DFT results

crystal & case & theory & remark & result \\
\hline
elementary step CF$_2$O* + * → CFO* + F* on Ir(211) & - & RPBE//rev-vdW-DF2 & not checked against measurements & ΔE of reaction with adsorbates at infinite separation -1.10 eV \\
reaction cyclo[CH(SiCl)CHCHCHCH]* → (Cp)* + SiCl* on Ni/Si-terminated NiSi(010) (axes b < a < c) & - & rev-vdW-DF2 & not checked against measurements & ΔE of reaction with adsorbates at infinite separation -0.29 eV \\
the reaction CHCHC* → CCHC* + H* on Rh(111) & - & r2SCAN+rVV10//rev-vdW-DF2 & not checked against measurements; the slab's lower magnetic state isn't used & ΔE of reaction with adsorbates at infinite separation 0.19 eV \\
bare monoclinic ZrO2(-111) & etch step F2(g) → F (on 1 O and 1 Zr) + F (on 1 Zr) (F2 breaking its F-F bond), 1.33 nm² cell & HSE06-D3(BJ)//r2SCAN+rVV10 & not checked against measurements & ΔE (separated reactants → product) -2.31 eV \\
LaAlO$_3$ glass & reaction La-O + H2O → La-OH + H-O of one molecule with one La-O bond, at one 2.5 Å bond picked for a low transition state, with the attacked La bonded to 6 O, and the leaving O to 1 Al and 3 La at angles of 91°, 111° and 141° to the bond & r2SCAN+rVV10 & this method missed its lab check on reaction energies; a learned potential made the glass; other bonds change too; the search is unsure in glasses with a metal; the attacked bond doesn't fully break & ΔE$_{rxn}$ (vs. free molecule + empty glass, negative = favourable) -1.39 eV \\
reaction PhEt* + O* → cyclo[C(CH2CH2)CHCHCHCHCH]* + OH* on Ru(10-15) & PhEt: ethylbenzene & optB88-vdW//rev-vdW-DF2 & not checked against measurements & ΔE of reaction with adsorbates at infinite separation 0.05 eV \\
bare Mo(110) & reaction MoO2Cl2 → MoO2Cl* + Cl* at a full inhibitor layer of diethyl sulfide (bound by Et2S → C2H5S* + C2H5*; 2.6 per nm²), less one molecule per cell,, 1.54 nm² cell & rev-vdW-DF2//r2SCAN+rVV10 & not checked against measurements; the reference layer relaxed to a lower form & reaction energy from the separated reactants to the adsorbed products -4.52 eV \\
2×1-reconstructed Si(001), otherwise H-terminated & reaction I* + H* → HI(g) (recombinative desorption) at the two atoms of one dimer (Ge-I and Ge-H), 2.36 nm² cell & HSE06-D3(BJ)//r2SCAN+rVV10 with a ωB97M-V cluster correction & not checked against measurements & net reaction energy to the desorbed, separated products 2.61 eV \\
F atom transfer from adsorbed TiF$_4$ to the Si-terminated C54-TiSi$_2$(111) surface, leaving TiF$_3$* & - & r2SCAN+rVV10//rev-vdW-DF2 & this method puts whole depositions too far uphill & ΔE of reaction with adsorbates at infinite separation -0.20 eV \\
the reaction AlH2* → AlH* + H* on Al-terminated Al3Ta(110) & - & r2SCAN+rVV10//rev-vdW-DF2 & this method puts whole depositions too far uphill & ΔE of reaction with adsorbates at infinite separation 0.78 eV \\
clean Ge-terminated Si(001)-(2×1) & reaction Ga (adatom) + Ge (top layer) → Ga (top layer) + Ge (adatom) (an adatom's exchange into the top layer), 2.36 nm² cell & rev-vdW-DF2//r2SCAN+rVV10 & not checked against measurements & energy of reaction 0.39 eV \\
splitting of SiClOH* into OH* and SiCl* on the Mo$_5$Si$_3$(110) surface with silicon as the outermost layer & - & r2SCAN+rVV10//rev-vdW-DF2 & not checked against measurements & ΔE of reaction with adsorbates at infinite separation 0.17 eV \\
native oxide of tungsten, modeled as amorphous WO$_3$ with 4.1 OH per nm² & reaction O-H* + MoCl5 → O-MoCl4* + HCl at a full inhibitor layer of (dimethylamino)trimethylsilane (bound by SiMe3(NMe2) + H* → SiC3H9* + C2H7N; 2.7 per nm²), 1.46 nm² cell & r2SCAN+rVV10 & not checked against measurements; a product has no bond to the surface, and might desorb; a surface atom is drawn up, over an unknown barrier; its electronic state is in doubt; may be too low, as electrons probably enter the slab's coarsely sampled conduction band; one patch of a glass that a learned potential made & reaction energy from the separated reactants to the adsorbed products -0.24 eV \\
W (110), bare & reaction C2H3O2* → C2H3O* + O* at a full inhibitor layer of acetic acid (bound by AcOH → C2H3O2* + ½ H2; 7.4 per nm²), 1.48 nm² cell & RPBE//r2SCAN+rVV10 & r2SCAN+rVV10 missed its lab check on layers' densities and losses; the products may lie far above their lowest places & reaction energy before product desorption 2.30 eV \\
fragmentation of surface-bound Mo(NH$_3$)(CO)$_4$ into surface-bound Mo(NH$_3$)(CO)$_3$ and CO on the (001) face of beta-Mo$_2$N terminated by molybdenum and nitrogen & - & r2SCAN+rVV10//rev-vdW-DF2 & this method puts whole depositions too far uphill & ΔE of reaction with adsorbates at infinite separation -0.29 eV \\
reaction AlH2(dmap)* → AlH(dmap)* + H* on Al/Ni-terminated NiAl(110) & dmap: 1-dimethylamino-2-propoxide & RPBE//rev-vdW-DF2 & this method puts whole depositions too far uphill & ΔE of reaction with adsorbates at infinite separation -0.25 eV \\
loss of one O atom from adsorbed MoOBr to the surface, forming MoBr* and O*, on Si-terminated MoSi$_2$(112) in the tetragonal phase & - & optB88-vdW//rev-vdW-DF2 & this method puts whole depositions too far uphill & ΔE of reaction with adsorbates at infinite separation -0.07 eV \\
splitting of adsorbed CN into adsorbed carbon and adsorbed N on Si-terminated CoSi$_2$(111) & - & r2SCAN+rVV10//rev-vdW-DF2 & not checked against measurements; the surface itself rearranges & ΔE of reaction with adsorbates at infinite separation 1.58 eV \\
reaction SiN(C(CH3)(NCH3))(CH3)* → Me-amd* + Si* on Co/Si-terminated CoSi(100) & Me-amd: N,N'-dimethylacetamidinate & rev-vdW-DF2 & not checked against measurements & ΔE of reaction with adsorbates at infinite separation -0.48 eV \\
BO_ads → B_ads + O_ads on IrAl(110), Al/Ir-terminated & - & r2SCAN+rVV10//rev-vdW-DF2 & not checked against measurements & ΔE of reaction with adsorbates at infinite separation 0.89 eV \\
amorphous HfO2 with 6.7 OH per nm² & reaction O-H* + Hf(MeCp)2Me2 → O-Hf(MeCp)Me2* + MeCpH (Hf(MeCp)2Me2 = dimethylbis(methylcyclopentadienyl)hafnium) at a full inhibitor layer of bis(dimethylamino)dimethylsilane (bound by SiMe2(NMe2)2 + H* → SiC4H12N* + C2H7N; 1.7 per nm²), less one molecule per cell,, 1.19 nm² cell & ωB97M-V//r2SCAN+rVV10 & not checked against measurements; a surface atom is drawn up, over an unknown barrier; one patch of a glass that a learned potential made & reaction energy from the separated reactants to the adsorbed products -0.10 eV; ΔE$_r$ for non-interacting reactants going to non-interacting products 0.82 eV \\
amorphous Si$_3$N$_4$ with surface densities of 4.3 NH$_2$ and 4.3 NH per nm² & reaction Ru(tmm)(CO)3 → Ru(tmm)(CO)2* + CO (Ru(tmm)(CO)3 = tricarbonyl(trimethylenemethane)ruthenium) at a full inhibitor layer of pivalic acid (bound by tBuCOOH + NH2* → C5H9O2* + NH3; 3.4 per nm²), less one molecule per cell,, 1.16 nm² cell & optB88-vdW//r2SCAN+rVV10 & not checked against measurements; its edge-sharing tetrahedra may be unusually reactive; one patch of a glass that a learned potential made; the slab has a lower form & reaction energy from the separated reactants to the adsorbed products 0.94 eV; ΔE$_r$ for non-interacting reactants going to non-interacting products 0.96 eV \\
amorphous SiO$_2$ with 4.1 OH/nm² & reaction O-H* + Ru(EtCp)(dmpd) → O-Ru(EtCp)* + Hdmpd (Ru(EtCp)(dmpd) = (2,4-dimethylpentadienyl)(ethylcyclopentadienyl)ruthenium) at a full inhibitor layer of (dimethylamino)trimethylsilane (bound by SiMe3(NMe2) + H* → SiC3H9* + C2H7N; 2.8 per nm²), less one molecule per cell,, 1.45 nm² cell & HSE06-D3(BJ)//r2SCAN+rVV10 & not checked against measurements; one patch of a glass that a learned potential made; the slab has a lower form & reaction energy from the separated reactants to the adsorbed products 0.21 eV; ΔE$_r$ for non-interacting reactants going to non-interacting products 1.31 eV \\
dissociation of adsorbed SiCl$_3$I into SiCl$_3$* and I* on Si-terminated Mo$_3$Si(110) & - & RPBE//rev-vdW-DF2 & not checked against measurements; an adsorbed state has a lower form, perhaps behind a barrier & ΔE of reaction with adsorbates at infinite separation -1.18 eV \\